DFT results

Task: estimate the binary-encounter-Bethe (BEB) theory on Hartree-Fock orbitals with an ωB97M-V threshold result for gaseous FNO (name: nitrosyl fluoride) (remark: not checked against measurements).
Answer: peak total electron-impact ionization cross section 3.63 Å² and electron energy at the peak of the ionization cross section 116 eV

Q: What does DD-PBE0 on HSE06 geometries give for interstitial Ru in monoclinic HfO2 (space group P21/c) (charge -1, spin 1/2, about C1 symmetry, nucleus: Hf with 7 O at 2.11 to 2.29 Å and 1 Ru at 2.72 Å, 2.72 Å from the atom with the most spin) (remark: hardly checked against measurements for such a metal; this charge is never the stable one; the isotropic part lacks core polarization)?
A: The isotropic ¹⁷⁷Hf hyperfine coupling a is -6.87 MHz and the axial ¹⁷⁷Hf hyperfine coupling b (A∥ = a + 2b) is -0.48 MHz.

Q: What does r2SCAN+rVV10 give for hexagonal wurtzite Al0.67Sc0.33N with a cation-site Be fraction of 4.17% and an anion-site O fraction of 4.17% (no applied stress, one quasirandom Al30Sc16Be2N46O2 supercell, single-domain homogeneous reversal by way of the h-BN-type structure) (remark: this method missed its lab check; real films switch at far lower fields)?
A: The intrinsic coercive field from the path's steepest slope (forward) is 12.0 MV/cm and the intrinsic coercive field from the path's steepest slope (backward) is 13.1 MV/cm.

Q: What does RPBE//r2SCAN+rVV10 give for an inhibitor layer of FC6H4NH2 (bound by FC6H4NH2 → C6H5NF* + ½ H2) on bare copper(111) (1.48 nm² supercell) (remark: r2SCAN+rVV10 missed its lab check on layers' densities and losses)?
A: The reaction energy per added molecule (from 0 to 0.7 per nm²) is 1.35 eV, the reaction energy per added molecule (from 0.7 to 1.3 per nm²) is 1.27 eV, the reaction energy per added molecule (from 1.3 to 2 per nm²) is 1.39 eV, the reaction energy per added molecule (from 2 to 2.7 per nm²) is 1.05 eV, the reaction energy per added molecule (from 2.7 to 3.4 per nm²) is 0.97 eV and the reaction energy per added molecule (from 3.4 to 4 per nm²) is 1.23 eV.

Task: estimate the ωB97M-V//ωB97X-D3(BJ) result for gaseous Ir(C5Me5)⁺ (cation of: (pentamethylcyclopentadienyl)iridium).
Answer: ground-state spin multiplicity 2

Q: What does transition-state theory on optB88-vdW//r2SCAN+rVV10 give for the reaction HfCp2Me2 → Hf(C5H5)2Me* + Me* (HfCp2Me2 = bis(cyclopentadienyl)dimethylhafnium) at a full inhibitor layer of butylphosphonic acid (bound by BuPO3H2 → PC4H10O3* + ½ H2; 5.4 per nm²) on bare tungsten(110) (1.48 nm² supercell, gas pressure 10 Pa) (remark: not checked against measurements; a surface atom is drawn up, over an unknown barrier; from a constrained structure, not a true saddle; its electronic state is in doubt; the inhibitors move aside, over an unknown barrier; with estimated vibrations)?
A: The log10 of the rate constant of the reaction from the adsorbed state in s⁻¹ (250 °C) is -100.7.

Task: estimate the RPBE//rev-vdW-DF2 result for RuOF(ads) → RuO(ads) + F(ads) on Ru(0001) at an O precoverage of 7.9 nm⁻² (surface cell area 1.02 nm²) (remark: this method puts whole depositions too far uphill).
Answer: reaction energy (each species adsorbed separately) 0.84 eV

Task: estimate the rev-vdW-DF2//r2SCAN+rVV10 result for the reaction SiMe2(NMe2)2 → C6H17N2Si* + H* (by C-H scission; SiMe2(NMe2)2 = bis(dimethylamino)dimethylsilane) on bare platinum(111) (1.07 nm² supercell) (remark: not checked against measurements; its electronic state is in doubt).
Answer: reaction energy (from the separated reactants to the adsorbed products) -1.84 eV

Q: What does LAK on r2SCAN geometries give for a Zn atom (neighbours O at 1.91, 1.98, 1.99 and 2.05 Å; H at 2.24 Å; nearest metal Zn at 2.70 Å; 2.24 Å from the defect) at interstitial H (charge 0; as H on metal; nearest metals Zn at 1.7 Å, Zn at 2.0 Å, Zn at 2.2 Å, Zn at 2.7 Å and Zn at 2.8 Å) in a-In-Zn-O (cation ratio In:Zn = 1:3) (remark: a learned potential made the glass; the structure isn't a minimum in HSE06; the isotropic part lacks core polarization; this form is never the stable one in HSE06)?
A: The isotropic ⁶⁷Zn hyperfine coupling is -16.0 MHz, the principal ⁶⁷Zn hyperfine value (smallest in size) is -14.5 MHz, the principal ⁶⁷Zn hyperfine value (middle in size) is -16.3 MHz and the principal ⁶⁷Zn hyperfine value (largest in size) is -17.2 MHz.

Task: estimate the rev-vdW-DF2 result for the band of the Si-O stretch of OH bonded to Si (mixed with the motion of the slab's own bonds; the higher in wavenumber of 2 such; one mode per cell) at the reacting site before the step O-H* + Si2Cl6 → O-Si(SiCl3)Cl2* + HCl (SiCl3 = trichlorosilyl) on a-SiO2 with 4.1 surface OH sites per nm² (cell area 1.5 nm²) (remark: such values missed their lab check in r2SCAN+rVV10; one small patch, and a learned potential made the glass).
Answer: harmonic wavenumber 933 cm-1

Q: What does PBE0-D3(BJ)//ωB97X-D3(BJ) give for gaseous BMe2(NH3) (name: amminedimethylboron) (remark: not checked against measurements; the ion is at best metastable; a dipole-bound anion wouldn't show in this basis)?
A: The adiabatic electron affinity (the anion is in loosely held pieces) is -0.66 eV.

Task: estimate the CCSD(T)//ωB97X-D3(BJ) result for the gas-phase dissociative electron attachment e⁻ + SiMe2(OMe)2 → SiMe(OMe)2 + CH3⁻ (remark: not checked against measurements).
Answer: thermochemical threshold energy at 0 K 4.03 eV

Q: What does HSE06 give for the Mg interstitial (Mg_i) in zincblende boron arsenide (μi = μi(pure element) for every species) (remark: a lower state may be missing; not checked against measurements)?
A: The formation energy with Fermi level in mid gap is 4.60 eV, the most stable charge with Fermi level in mid gap is 2 e, the formation energy with Fermi level at valence band top (charge +2) is 2.77 eV, the formation energy with Fermi level at valence band top (charge +1) is 4.26 eV and the formation energy with Fermi level at valence band top (charge 0) is 6.08 eV.

Q: What does r2SCAN-D4//ωB97X-D3(BJ) give for gas-phase negative ion formation via e⁻ + V(O)H3 → V(O)H2⁻ + H (remark: not checked against measurements)?
A: The thermochemical threshold energy at 0 K is 0.47 eV.

Q: What does transition-state theory on optB88-vdW//r2SCAN+rVV10 give for ethanol adsorbed on Si(100)-(2×1) with H-Si-Si-H surface dimers (one H per dimer atom) (1.18 nm² supercell) (remark: not checked against measurements)?
A: The log10 of the rate constant of molecular desorption in s⁻¹ (150 °C) is 12.0, the log10 of the rate constant of molecular desorption in s⁻¹ (250 °C) is 12.7 and the log10 of the rate constant of molecular desorption in s⁻¹ (350 °C) is 13.1.

Task: estimate the LAK on r2SCAN geometries result for an O atom (bonded to 1 In and 2 Ga; 3.51 Å from the defect) at interstitial H (charge +1; as a hydroxyl; nearest metals Ga at 2.5 Å, In at 2.6 Å, In at 2.7 Å, In at 2.9 Å and Ga at 2.9 Å) in a-InGaZnO4 (remark: such values missed their lab check; a learned potential made the glass; includes a lasting rearrangement of the glass; the sign means little, as η is near 1).
Answer: quadrupole coupling C_Q of ¹⁷O -2.76 MHz